DFT (r2SCAN) predicts that the Y$_{\mathrm{Si}}$ defect in hafnon (HfSiO$_{4}$) (remark: this charge state isn't settled) has a m$_{loc}$(Y), q = +2, PAW-sphere projection of -0.01 μB.
DFT (r2SCAN) gives the Y$_{\mathrm{Al}}$ defect in Al$_{7}$BN$_{8}$ (Cm, #8) (ordered alloy, Wyckoff position 4b, coordinated by 4 N at an average distance of 1.90 Å) a m$_{loc}$(Y), q = -1, PAW-sphere projection of 0.17 μB.